DFT results

With LAK + Landauer transport, we obtain for C at the (114)[1-10] Σ9 STGB of fcc Cu (interstitial site, solute coverage 0.92 atoms/nm²) (remark: the same calculation in r2SCAN missed its lab check on pure metals' clean boundaries; a lower structure may exist; may not be converged) a ΔRA relative to the clean boundary of 0.114 fΩ m², a resistance-area product of 0.236 fΩ m², a mean electron reflectance of 21.1 % and a ballistic Landauer conductance per unit area of 0.8912 ×10¹⁵ S/m². With r²SCAN + Landauer transport, we obtain for Ag at the Σ3 (111)[1-10] symmetric tilt grain boundary in bcc Mo (on Mo sites, solute coverage 1.45 atoms/nm²) (remark: this method missed its lab check on pure metals' clean boundaries; may not be converged) a ΔRA relative to the clean boundary of -0.008 fΩ m², a resistance-area product of 0.779 fΩ m², a mean electron reflectance of 48.5 % and a ballistic Landauer conductance per unit area of 0.6231 ×10¹⁵ S/m². Calculations on the Zn-on-Al substitutional defect at a CsCl-type NiAl Σ5 (310)[001] symmetric tilt CSL boundary (areal solute density 3.86 atoms/nm²) with PBEsol + Landauer transport (remark: the same calculation in r2SCAN missed its lab check on pure metals' clean boundaries; may not be converged) yield a ΔRA relative to the clean boundary of -0.025 fΩ m², a resistance-area product of 0.531 fΩ m², a mean electron reflectance of 34.8 % and a ballistic Landauer conductance per unit area of 0.6554 ×10¹⁵ S/m². With PBEsol + Landauer transport, we obtain for RuAl (CsCl structure) Σ3 (112)[1-10] STGB containing Al substituted for Ru (areal solute density 1.15 atoms/nm²) (remark: the same calculation in r2SCAN missed its lab check on pure metals' clean boundaries; may not be converged) a ΔRA relative to the clean boundary of 0.224 fΩ m², a resistance-area product of 0.846 fΩ m², a mean electron reflectance of 53.6 % and a ballistic Landauer conductance per unit area of 0.6332 ×10¹⁵ S/m².